Calculated properties

Calculations on SnMoS2Se2 in No. 8 with PBE+D3(BJ) yield an average layer spacing d_avg of 5.799 Å.
Calculations on HfSSe in No. 10 with r2SCAN+D3(BJ) yield an average layer spacing d_avg of 6.070 Å.
With r2SCAN+D3(BJ), we obtain for SbGaSe2Te in No. 8 an average layer spacing d_avg of 9.581 Å.
With r2SCAN+rVV10, we obtain for SnGeSeTe in Pm an average layer spacing d_avg of 5.744 Å.
With PBE+D3(BJ), we obtain for Ta2PdS6 in No. 12 an average layer spacing d_avg of 5.697 Å.
With PBE+D3(BJ), we obtain for BiSbSeTe2 in No. 11 an average layer spacing d_avg of 9.835 Å.
With PBE+D3(BJ), we obtain for Zr2Se3S3 in Pm an average layer spacing d_avg of 9.001 Å.
With r2SCAN+D3(BJ), we obtain for HfTiSe2Te2 in No. 6 an average layer spacing d_avg of 6.444 Å.